Calculations on SiH4/Si-terminated Mo3Si(110) with an Br precoverage of 7.4 nm⁻² (slab cell with a surface area of 1.35 nm²) with rev-vdW-DF2 (remark: a rough estimate, and no saddle) yield an energy to press the molecule through the layer, relative to the gas of 0.64 eV.
Calculations on Co-for-Zr substitution in a freestanding 1T-phase ZrSe2 monolayer with r²SCAN+rVV10 (remark: such values missed their lab check) yield a transition level above valence band (-1/-2) of 0.91 eV, a transition level below conduction band (-1/-2) of -0.06 eV and a transition level relative to the vacuum level (-1/-2) of -5.08 eV.
Calculations on the reaction Mg-O + NH3 → Mg-NH2 + H-O of one molecule with one Mg-O bond in glassy MgSiO3 (at one 1.88 Å Mg–O bond chosen for a low-energy product, with the attacked Mg bonded to 4 O and the leaving O bonded to 1 Si and 2 Mg at 118° and 119° to the bond) with r²SCAN+rVV10 (remark: a learned potential made the glass; other bonds change too; the attacked bond doesn't fully break) yield a zero-point correction to the transition-state energy (relative to the free gas and the empty glass) of -0.04 eV and a zero-point correction to the reaction energy (from the free gas and the empty glass) of 0.07 eV.
With RPBE on r²SCAN geometries, we obtain for vanadium incorporated on the Ti sublattice in Ti5Si3 (space group P6_3/mcm) (most favorable crystallographically distinct site) (remark: not checked against measurements) a solution energy (against bulk V and bulk Ti) of 0.07 eV.